Simulation summary

Al2Zn2Au5 (C2/m, No. 12), (001)-oriented surface, 10.4 Å film by PET-OMAD-S (machine-learned potential) (remark: doubtful: the cells may differ in a second way, such as a distortion that only some of them made, so their differences needn't come from the stated change) → surface energy σ 0.77 J/m2
In2RhMg6 (P31m, No. 157), cadmium substituting for indium, 1 in 12 by DFT-PBEsol → substitutional energy 0.13 eV
Sr3Pd4Sn7 (P-1), Au substituting for Pd (5-fold site), 1 in 8 by DFT-r2SCAN → substitutional energy 0.42 eV
NiFeCaAs2 (I-4m2, No. 119), (100)-oriented surface, 7.9 Å film by HSEsol (remark: not the ground state) → density of states N(E) averaged over approximately E_F ± 0.2 eV 0.189 states/eV per atom, near-E_F spin polarization 96.06 %, maximum local spin moment 3.108 μ_B
TaSn2TiS8 (P2/m, No. 10) by rev-vdW-DF2 (remark: doubtful) → density of states N(E) averaged over approximately E_F ± 0.4 eV 0.285 states/eV per atom
Al3MgCa2 (R-3m, No. 166), indium substituting for aluminum, 1 in 24 by TM → density of states N(E) averaged over approximately E_F ± 0.4 eV 0.551 states/eV per atom
Au15Pt (P-6m2, No. 187), neutral vacant gold site (site 1 of 5), 32-atom cell, Pt-rich by DFT-HSE06 (remark: doubtful: it includes the strain energy of another functional's geometry) → E_f 0.37 eV
Ti2STe3 (Pm, No. 6) by HSE06+D3(BJ) → calculated bandgap 0.00 eV
Rb3PtH5 (P4/mbm), Ga substituting for Pt, 1 in 4 by DFT-r2SCAN → total spin magnetic moment of the cell 1 μ_B, maximum local spin moment 0.036 μ_B
CuAg6 (R-3m, No. 166), (11-20)-oriented surface, 7.1 Å film by BEEF-vdW → density of states N(E) averaged over approximately E_F ± 0.2 eV 0.288 states/eV per atom
σ-Ni2P2O7 (P21/c), (010) surface, 14.7 Å film by DFT-r2SCAN (remark: not the ground state) → surface energy σ 0.75 J/m2
InAg2La5 (I4/mcm, No. 140), neutral vacant indium site, 32-atom cell by DFT-r2SCAN → mean outward NN displacement Δr around the defect -0.224 angstrom, max. displacement of host atoms 1.215 angstrom
HfTi7C2N2 (Pmm2), neutral N-on-C antisite (site 1 of 2), 36-atom cell, from the pure elements by DFT-r2SCAN → E_f -2.04 eV
Mn4HfAs2 (P42/mnm, No. 136), (100)-oriented surface, 10.4 Å film by mBEEF → magnetic moment per atom 1.50 μB/atom
ScV2Ga4 (I4/mmm), (101) surface, 8.0 Å film by DFT-PBEsol → density of states N(E) averaged over approximately E_F ± 0.2 eV 0.833 states/eV per atom
SrB2S4 (P2/m, No. 10) by DFT-HSE06 → calculated maximum gap around the Fermi energy 3.488 eV, calculated gap between the highest occupied and lowest unoccupied levels 3.488 eV
Ni3PtCo2 (R-3m, No. 166), (0001)-oriented surface, 12.4 Å film by DFT-PBEsol → density of states N(E) averaged over approximately E_F ± 0.2 eV 1.250 states/eV per atom, near-E_F spin polarization -71.38 %, maximum local spin moment 1.886 μ_B
Ga3Nb5 (I4/mcm, No. 140), (101)-oriented surface, 4.5 Å film by DFT-HSE06 (remark: doubtful: it includes the strain energy of another functional's geometry) → surface energy σ 2.15 J/m2
Ta2Mo5C3N4 (P-6m2) by DFT-HSE06 → elastic tensor component C33 835.3 GPa, elastic tensor component C44 154.1 GPa, VRH Poisson's ratio 0.263
CsLaTe2 (R-3m), (11-20) surface, 14.1 Å film by DFT-PBEsol → VBM depth below vacuum 4.20 eV
TiRuRhZn (P4mm) by r²SCAN+SOC → cell volume per atom 13.9 Å^3/atom
HgCd5S4Te2 (P1, No. 1) by SCAN+rVV10 → calculated gap between the highest occupied and lowest unoccupied levels 0.197 eV
Mo2Ru3Si3Ge2 (P2/m), neutral Ru vacancy (next to 2 Ge, 2 Mo, 4 Ru and 6 Si), 30-atom cell by r²SCAN+SOC → density of states N(E) averaged over approximately E_F ± 0.4 eV 0.547 states/eV per atom
Pt2NbSeS2Te3 (Cm, No. 8) by DFT-HSE06 → calculated bandgap 0.00 eV